DFT results

Compound  Space group  Case  Theory  Remark  Result
amorphous phase of In-Ga-Zn-O with 2:1:1 cation stoichiometry  -  O atom (bonded to 3 In and 1 Ga; 2.46 Å from the defect) at interstitial H (charge +1; as a hydroxyl; nearest metals Zn at 2.4 Å, Ga at 2.5 Å, In at 2.6 Å, In at 2.7 Å and In at 2.7 Å)  LAK on r2SCAN geometries  such values missed their lab check; a learned potential made the glass; the sign means little, as η is near 1  ¹⁷O NMR quadrupolar coupling parameter C_Q -2.97 MHz
F2 on the fully Si–OH terminated 4H-SiC(0001) surface  -  undissociated, 1.02 molecules/nm²  r2SCAN+rVV10  an idealized termination; at best metastable, as a reacted form is lower in r2SCAN+rVV10  E_def,surf 0.01 eV; distortion energy of the adsorbate, E_dist,ads 0.01 eV; adsorbate-surface interaction energy relative to the deformed fragments -0.20 eV; E_ads,nl (nonlocal dispersion part of the adsorption energy) -0.07 eV; change in zero-point vibrational energy on adsorption 0.01 eV; maximum adsorbate vibrational wavenumber (harmonic approximation) 877 1/cm
H3PO4-promoted aqueous-phase hydrolysis of the B-O linkage in the B(OH)2-OB(OH)2 cluster representing B2O3  -  extra explicit waters: 3, etchant: 1 M, mechanism: associative  B3LYP-D4/C-PCM  this method missed its lab check  Gibbs free energy rise ΔG (25 °C, between the two barrier-defining points of ωB97M-V) 37.2 kJ/mol
amorphous In-Ga-Zn oxide (In:Ga:Zn = 1:1:4)  -  Ga atom (with a share of the trapped electrons; neighbours O at 1.98, 2.04, 2.06 and 2.09 Å; nearest metal Zn at 2.57 Å; 1.59 Å from the defect) at an O vacancy (charge 0; the missing O was bonded to 1 In, 1 Ga and 2 Zn; nearest metals Ga at 1.6 Å, Zn at 1.7 Å, In at 2.4 Å, Zn at 2.6 Å and Zn at 3.3 Å)  r²SCAN  a learned potential made the glass  change in s-orbital occupation in the atomic sphere relative to the same atom in the defect-free structure 0.12
α-quartz SiO2  P3221  C on Si's site next to Ge on Si's site, charge +1, spin 1/2, about C1 symmetry, nucleus: Si with 4 O at 1.61 to 1.62 Å, 3.49 Å from the atom with the most spin  DD-PBE0 on HSE06 geometries  -  net spin within the atom's Voronoi cell 0.000 electrons
amorphous In-Ga oxide (In:Ga = 1:5)  -  O atom (bonded to 1 In and 2 Ga; 2.37 Å from the defect) at an O vacancy (charge +2; the missing O was bonded to 1 In and 3 Ga; nearest metals In at 2.0 Å, Ga at 2.2 Å, Ga at 2.4 Å, Ga at 2.8 Å and Ga at 3.3 Å)  LAK on r2SCAN geometries  such values missed their lab check; a learned potential made the glass; includes a lasting rearrangement of the glass  ¹⁷O NMR quadrupolar coupling parameter C_Q 5.21 MHz
InGaZnO4 in the amorphous phase  -  O atom (bonded to 2 In, 1 Ga and 1 Zn at 1.85 to 2.49 Å), defect-free, melt-quenched sample 1  r²SCAN  such values missed their lab check; a learned potential made the glass  ¹⁷O NMR quadrupolar coupling parameter C_Q 3.35 MHz; asymmetry ηQ of the quadrupole coupling tensor 0.25
O vacancy near the interface of Al2O3 on cation-terminated In0.5Ga0.5As(001)  -  5.8 Å into the amorphous Al2O3 from interface 2, the lower cation-terminated (001) face of In0.5Ga0.5As against Al2O3, at a site bonded to 3 Al  HSE  one site in one model; a nearby site is lower; a lower state of another sort isn't counted; not converged with the cell's size; a lower structure may be missing; this method missed its lab check  Fermi level position above the In0.5Ga0.5As VBM where the stable charge state changes between +2 and 0 0.52 eV; conduction band minimum of In0.5Ga0.5As minus the (+2/0) charge transition level 0.00 eV; +2/0 CTL referenced to the VBM of amorphous Al2O3 2.70 eV; trap level (+2/0) below EC of a-Al2O3 2.74 eV
zinc-blende aluminum arsenide  -  phosphorus substitutional on aluminum (P_Al), q = +2  HSE  -  on-site IFC of P (isotropic) 12.5 eV/Å²
bixbyite indium(III) oxide  -  aluminum substitutional on indium (Al_In), In site with 6 O ligands, mean bond length 2.19 Å, net spin moment 1 μB when the charge is +1 and 0 μB when it is 0, metastable geometry at charge 0  r2SCAN + one-dimensional multiphonon theory with HSE06 coupling  other routes probably dominate; such values missed their lab check badly, and real capture can be far faster  direct non-radiative multiphonon capture cross-section for electrons at room temperature, defect initially in charge state +1 2.8e-18 cm²
bare Cu(111)  -  reaction SiMe2(nBu)(NMe2) → SiMe2(nBu)* + NMe2* (SiMe2(nBu)(NMe2) = butyl(dimethylamino)dimethylsilane), 1.48 nm² cell, gas at 10 Pa  transition-state theory on optB88-vdW//r2SCAN+rVV10  r2SCAN+rVV10 missed its lab check on sticking probabilities; with estimated vibrations  log10(k/s⁻¹) from the adsorbed state at 250 °C -5.7
amorphous Si3N4 with 4.3 NH2 and 4.3 NH per nm²  -  C atom (bonded to 3 H and Al; one of 2 alike) of intact adsorbed AlMe2(OiPr), coverage 0.86 per nm²  PBEsol ΔSCF on r2SCAN+rVV10 geometries  not checked against measurements; one small patch, and a learned potential made the glass; the surface is metastable, as it has a lower form  chemical shift of the carbon 1s binding energy relative to carbon bound to 3 H and Al in dimethylaluminium isopropoxide vapour -2.21 eV
c-ZrO2 (100) slab in vacuum (Fm-3m, 2 cation layers)  -  pristine surface, fixed symmetry  HSE06 on r2SCAN+rVV10 geometries  this method missed its lab check; keeps its phase only while its symmetry is held; the k-mesh can miss a band edge  mean bulk-based ionization potential (IP) of the top and bottom surfaces 9.24 eV
dissociation of adsorbed Mo(cyclo[CCHCHCHCH])(CO)2(NO) into Mo(CO)2(NO)* and cyclo[CCHCHCHCH]* on Mo(321)  -  -  optB88-vdW//rev-vdW-DF2  the same calculation in rev-vdW-DF2 missed its lab check; the path may rise further; the barrier may be far too high, as the path may not begin at the reactant's lowest pose; only an estimate, as no saddle converged  energy barrier for the surface reaction from the adsorbed initial state 1.82 eV
Ru  P63/mmc  Zn on Ru's site at the basal ⟨a⟩ edge dislocation, Burgers vector 1/3⟨11-20⟩, line along ⟨1-100⟩, glide plane (0001), one defect per 9.3 Å of line  RPBE on PBEsol geometries  the same calculation in r2SCAN missed its lab check in other metals  binding energy to the dislocation (positive = attractive) 1.09 eV
wurtzite GaN doped with 16.7% B on the cation sites  -  uniform switching path through layered-hexagonal, (0001) film, ε_biax = -2%, one quasirandom Ga40B8N48 cell  DFT-LDA  -  c-axis spontaneous polarization, half the polarization change on switching 153.1 μC cm⁻²
niobium disilicide (NbSi2)  #180  vacancy-mediated Nb self-diffusion jump, 3.25 Å hop along (0.5, 0, -0.33) in fractional coordinates  GGA-PBEsol  not checked against measurements  migration barrier 4.82 eV
bare (0001) surface of α-Al2O3  -  O atom (bonded to C and Ti) of intact adsorbed Ti(OiPr)4, adsorbate coverage of 0.73 per nm²  PBEsol ΔSCF on r2SCAN+rVV10 geometries  not checked against measurements  core-level O 1s binding-energy shift (relative to O bonded to C and Ti in gaseous Ti(OiPr)4) -0.28 eV
amorphous oxide of In and Zn in the atomic ratio 1:3  -  O atom (bonded to 3 In and 1 Zn; 3.85 Å from the defect) at interstitial H (charge -1; as a hydroxyl; nearest metals Zn at 2.2 Å, Zn at 2.4 Å, Zn at 2.4 Å, Zn at 2.4 Å and Zn at 2.4 Å)  r²SCAN  such values missed their lab check; a learned potential made the glass; it may ionize in a larger cell; metals trap two of the electrons, and in HSE06 such forms are almost never as stable as charge +1  ¹⁷O NMR quadrupolar coupling parameter C_Q 2.18 MHz; asymmetry ηQ of the quadrupole coupling tensor 0.61
the gas-phase reaction Ru(EtCp)2 + Si(NH2)4 → Ru(NHSi(NH2)3)(EtCp) + EtCpH  -  second reactant: a molecular model of an amino group; surface modeled: silicon nitride; EtCpH: 1-ethylcyclopentadiene  transition-state theory with Eckart tunneling on ωB97M-V//ωB97X-D3(BJ)  not checked against measurements; another of the model's groups binds in the highest saddle, which may lie too low  log₁₀ of the second-order rate constant (cm³ molecule⁻¹ s⁻¹) in the infinite-pressure limit at 100 °C -43.7; log₁₀ of the second-order rate constant (cm³ molecule⁻¹ s⁻¹) in the infinite-pressure limit at 200 °C -37.8; log₁₀ of the second-order rate constant (cm³ molecule⁻¹ s⁻¹) in the infinite-pressure limit at 300 °C -34.0; log₁₀ of the second-order rate constant (cm³ molecule⁻¹ s⁻¹) in the infinite-pressure limit at 400 °C -31.2
SnCl2(OH) → SnCl(OH) + Cl (gas phase)  -  -  ωB97M-V//ωB97X-D3(BJ)  not checked against measurements  bond dissociation energy (BDE) at 0 K 1.77 eV
nickel disilicide (NiSi2)  #225  diffusion of the P_Si-V_Si complex, path: the lowest for long-range travel  r²SCAN  not checked against measurements  lowest principal value of the elastic dipole difference, saddle point minus orientation-averaged ground state (positive = expansive) 1.6 eV; ΔP2 (ΔP1 ≤ ΔP2 ≤ ΔP3), principal values of the saddle-point elastic dipole minus the orientation-averaged ground-state dipole, positive = expansive 2.5 eV; maximum eigenvalue of the elastic dipole difference P_saddle − ⟨Pgs⟩, with ⟨ ⟩ the average over orientations (positive = expansive) 5.0 eV
an isolated pair of neutral Hf and Pb atoms  -  lowest electronic state found, classical scattering by the repulsive part of the potential, by centre-of-mass energy  scalar-relativistic ωB97M-V  not checked against measurements  transport cross-section σtr at E = 100 eV 5.97 Å²; transport cross-section σtr at E = 300 eV 3.87 Å²; transport cross-section σtr at E = 1000 eV 2.26 Å²; transport cross-section σtr at E = 3000 eV 1.32 Å²
atomic hydrogen adsorbed as a layer on Rh(111)  -  cell cross-section 1.01 nm^2  rev-vdW-DF2  -  mean energy of formation per adsorbate from H2(g) at 13.9 per nm² -0.50 eV; mean energy of formation per adsorbate from H2(g) at 15.9 per nm² -0.49 eV; mean energy of formation per adsorbate from H2(g) at 19.9 per nm² -0.35 eV; mean energy of formation per adsorbate from H2(g) at 23.8 per nm² -0.27 eV
Cp-covered Al3Ti(110) surface terminated by Al  -  cell cross-section 1.87 nm^2  optB88-vdW//rev-vdW-DF2  not checked against measurements  mean energy of formation per adsorbate from CH4(g) and H2(g) at 0.5 per nm² 5.12 eV; mean energy of formation per adsorbate from CH4(g) and H2(g) at 1.1 per nm² 5.11 eV; mean energy of formation per adsorbate from CH4(g) and H2(g) at 1.6 per nm² 5.11 eV; mean energy of formation per adsorbate from CH4(g) and H2(g) at 2.1 per nm² 5.11 eV; mean energy of formation per adsorbate from CH4(g) and H2(g) at 2.7 per nm² 5.20 eV; mean energy of formation per adsorbate from CH4(g) and H2(g) at 3.2 per nm² 5.25 eV
bare W(110)  -  tricarbonyl(trimethylenemethane)ruthenium adsorbed on a full inhibitor layer of butylphosphonic acid (bound by BuPO3H2 → PC4H10O3* + ½ H2; 5.4 per nm²), less one molecule per cell,, 1.48 nm² cell  transition-state theory on optB88-vdW//r2SCAN+rVV10  not checked against measurements; the reference layer relaxed to a lower form; with estimated vibrations  log10 of the rate constant for non-dissociative desorption in s⁻¹ at 150 °C 11.8; log10 of the rate constant for non-dissociative desorption in s⁻¹ at 250 °C 12.9
Zn_Sc substitution at the Σ5 (210)[001] STGB in Cu3Au-type Al3Sc  -  GB solute coverage = 2.68 atoms nm⁻²  r2SCAN + Landauer transport  this method missed its lab check on pure metals' clean boundaries; may not be converged  added area-specific resistance vs. the undoped boundary 0.57 fΩ m²; area-normalized resistance 2.10 fΩ m²; average probability of electron reflection 54.8 %; specific Landauer conductance (per unit area) 0.2604 ×10¹⁵ S/m²
InF2⁻ + F dissociation channel of electron attachment to an isolated InF3 molecule  -  -  r2SCAN-D4//ωB97X-D3(BJ)  not checked against measurements  minimum energy thermochemically required for the reaction at 0 K 1.24 eV
Ge-Ge bond cleavage in GeH2(OH)-GeH3 (a cluster model of germanium) by HF2⁻ in aqueous solution  -  extra explicit H2O: 3, etchant: 1 mol/L, pathway: direct, no adduct  ωB97M-V/C-PCM//B3LYP-D4  this method missed its lab check; the vibrations don't confirm a saddle  Gibbs energy at 25 °C of transition state 1 (Ge–F formation with Ge–Ge scission) with respect to the infinitely separated reactants 123.3 kJ/mol
SiClF3_ad → SiClF2_ad + F_ad on PtSi (011) (Si-terminated, axes b < a < c)  -  -  harmonic transition-state theory on RPBE//rev-vdW-DF2  the reactant is unbound in this method, so this means little  lg(k_fwd/s⁻¹) at 200 °C 1.0; lg(k_fwd/s⁻¹) at 300 °C 2.9; lg(k_fwd/s⁻¹) at 400 °C 4.3
monoclinic hafnia  #14  interstitial gold (Au_i), charge +2, spin 1/2, about Ci symmetry, nucleus: O with 3 Hf at 2.02 to 2.12 Å, 4.69 Å from the atom with the most spin, mean of 2 alike  PBEsol on HSE06 geometries  this charge is never the stable one  isotropic part of the ¹⁷O hyperfine tensor -1.54 MHz; oxygen-17 anisotropic hyperfine constant b, defined by A∥ = a + 2b -1.11 MHz; ¹⁷O quadrupole coupling constant -0.64 MHz; net spin within the atom's Voronoi cell 0.007 electrons
the reaction SiFI* → SiI* + F* on Si-terminated tetragonal WSi2(112)  -  -  optB88-vdW//rev-vdW-DF2  the same calculation in rev-vdW-DF2 missed its lab check  energy barrier for the surface reaction from the adsorbed initial state 0.75 eV